Simulation summary

Within DFT (LDA), PtPdSi2 (010) (space group Pmc21, orthorhombic) (17.8-Å-thick slab) is found to have a N(E) within ~0.2 eV of EF of 0.427 states/eV per atom.
Within DFT (LDA), the (100) surface of Y2BiO2 (space group I4/mmm) (9.7 Å film) is found to have a N(E) within ~0.2 eV of EF of 0.184 states/eV per atom.
Co2HfSi2 (100) (space group I4/mmm, tetragonal) (3.7-Å-thick slab) was studied in DFT-PBE, where its N(E) within ~0.2 eV of EF equals 0.833 states/eV per atom.
Within DFT-PBEsol, the (0001) surface of Au2InGa2 (space group P63/mmc) (19.7 Å film) (remark: doubtful) is found to have a N(E) within ~0.2 eV of EF of 0.412 states/eV per atom.
A (010) film of MgAl5 (about 7 Å thick ({110} on the underlying cubic axes)) was studied in r2SCAN+SOC, where its N(E) within ~0.2 eV of EF equals 0.439 states/eV per atom.
Within DFT-PBEsol, Cu3Si (100) (space group I4/mmm, tetragonal) (5.4-Å-thick slab) is found to have a N(E) within ~0.2 eV of EF of 0.419 states/eV per atom.
The (10-11) surface of Ta2NbC3 (space group P-62m) (10.0 Å film) was studied in optB88-vdW, where its N(E) within ~0.2 eV of EF equals 0.379 states/eV per atom.
Within RPBE+D3, the (11-20) surface of LiGeSi (space group R3m) (9.7 Å film) is found to have a N(E) within ~0.2 eV of EF of 0.283 states/eV per atom.
Within DFT-PBE, ScZr3Si4 (100) (space group Imm2, orthorhombic) (3.8-Å-thick slab) is found to have a N(E) within ~0.2 eV of EF of 0.993 states/eV per atom.
Cr3Te2Se (11-20) (space group P-6m2, hexagonal) (3.8-Å-thick slab) was studied in DFT-PBEsol, where its N(E) within ~0.2 eV of EF equals 0.499 states/eV per atom, its spin polarization ratio near the Fermi energy equals 49.54 % and its largest atomic spin magnetic moment equals 3.771 μ_B.
TaNbCN (11-20) (space group P3m1, trigonal) (6.0-Å-thick slab) was studied in DFT-PBEsol, where its N(E) within ~0.2 eV of EF equals 0.530 states/eV per atom.
Within DFT-PBEsol, BaAl4 (100) (space group I4/mmm, tetragonal) (18.1-Å-thick slab) (remark: doubtful) is found to have a N(E) within ~0.2 eV of EF of 0.312 states/eV per atom.
B2 FeRh (110) (space group Pm-3m, cubic) (6.4-Å-thick slab) was studied in optB88-vdW, where its N(E) within ~0.2 eV of EF equals 0.865 states/eV per atom, its spin polarization ratio near the Fermi energy equals -51.83 % and its largest atomic spin magnetic moment equals 3.289 μ_B.
A slab cut parallel to the (001) plane of Nb (approximately 10 Å thick, with Ag on the outermost Nb sites) was studied in DFT-PBE, where its N(E) within ~0.2 eV of EF equals 1.029 states/eV per atom.
MnNbP2 (space group P-3m1, trigonal) was studied in DFT-PBEsol, where its N(E) within ~0.2 eV of EF equals 0.548 states/eV per atom, its mean Fermi velocity ⟨vF⟩ equals 3.250 10⁵ m/s, its spin polarization ratio near the Fermi energy equals -5.16 % and its largest atomic spin magnetic moment equals 1.751 μ_B.
Within DFT-PBEsol, Ta2CSe (space group Imm2, orthorhombic) is found to have a N(E) within ~0.2 eV of EF of 0.178 states/eV per atom, a mean Fermi velocity ⟨vF⟩ of 3.605 10⁵ m/s, a GH of 149.6 GPa, a Young's modulus (Voigt–Reuss–Hill average) of 368.8 GPa, a ν_VRH of 0.233 and a vL (polycrystal) of 5.688 km s⁻¹.
Within DFT-PBEsol, the (0001) surface of Fe2Ni (space group P-3m1) (4.8 Å film) is found to have a N(E) within ~0.2 eV of EF of 0.951 states/eV per atom, a spin polarization ratio near the Fermi energy of -60.51 % and a largest atomic spin magnetic moment of 2.865 μ_B.
Within DFT-PBEsol, NbCrC (space group P4/nmm, tetragonal) is found to have a N(E) within ~0.2 eV of EF of 0.551 states/eV per atom.
TaVN2 (100) (space group Imm2, orthorhombic) (7.1-Å-thick slab) was studied in DFT-PBE, where its N(E) within ~0.2 eV of EF equals 0.693 states/eV per atom.
WSiGe (010) (space group Cmmm, orthorhombic) (8.0-Å-thick slab) was studied in RPBE, where its N(E) within ~0.2 eV of EF equals 0.453 states/eV per atom.
The (001) surface of rock-salt ScSe (space group Fm-3m) (8.1 Å film) was studied in DFT-PBEsol, where its N(E) within ~0.2 eV of EF equals 0.531 states/eV per atom.
Ag (001) (8.1-Å-thick slab) was studied in DFT-PBE, where its N(E) within ~0.2 eV of EF equals 0.284 states/eV per atom.
ordered Hf0.5Zr0.5N (space group P4/mmm, tetragonal) was studied in DFT-PBE, where its N(E) within ~0.2 eV of EF equals 0.312 states/eV per atom and its mean Fermi velocity ⟨vF⟩ equals 10.16 10⁵ m/s.
Within vdW-DF2, Ni3Sb (100) (space group Pmmn, orthorhombic) (8.6-Å-thick slab) is found to have a N(E) within ~0.2 eV of EF of 0.983 states/eV per atom.
MoGeSi (110) (space group C2/m, monoclinic) (6.0-Å-thick slab) was studied in DFT-PBEsol, where its N(E) within ~0.2 eV of EF equals 0.659 states/eV per atom.
Within rVV10, a two-dimensional crystal of TaTi2Se6 (space group C2/m, monoclinic) (1L) is found to have a N(E) within ~0.2 eV of EF of 0.491 states/eV per atom.
NbNiSi (110) (space group F-43m, cubic) (7.9-Å-thick slab) was studied in DFT-PBEsol (remark: doubtful), where its N(E) within ~0.2 eV of EF equals 0.440 states/eV per atom.
TaRu2Al (space group P4/mmm, tetragonal) was studied in DFT-PBE, where its N(E) within ~0.2 eV of EF equals 0.240 states/eV per atom, its mean Fermi velocity ⟨vF⟩ equals 4.531 10⁵ m/s, its GH equals 120.5 GPa, its Young's modulus (Voigt–Reuss–Hill average) equals 307.7 GPa, its C11 equals 397.5 GPa and its C12 equals 149.6 GPa.
A slab cut parallel to the (110) plane of LiAg2Ge (slab thickness of about 9 Å) was studied in LDA (VWN), where its N(E) within ~0.2 eV of EF equals 0.337 states/eV per atom.
Within DFT-PBEsol, LiCdSn (space group P63/mmc) is found to have a N(E) within ~0.2 eV of EF of 0.380 states/eV per atom.
A two-dimensional crystal of ScNbSe2Te2 (space group Pmn21, orthorhombic) (2-layer slab) was studied in PBE+D3(BJ) (remark: doubtful), where its N(E) within ~0.2 eV of EF equals 0.352 states/eV per atom.
A slab cut parallel to the (100) plane of ordered PtGe0.5Si0.5 (~7 Å slab cut parallel to {110} of the tetragonal parent structure, with Ti occupying the outermost Ge sites) was studied in PBEsol+SOC, where its N(E) within ~0.2 eV of EF equals 0.546 states/eV per atom.